[r2SCAN with semicore states] low-density amorphous InGaZnO4 (5.24 g/cm³), In atom (bonded to 6 O at 2.11 to 2.44 Å), defect-free, quenched sample 4 (remark: such values missed their lab check, which had only other elements; a learned potential made the glass): indium-115 quadrupolar coupling C_Q = 221 MHz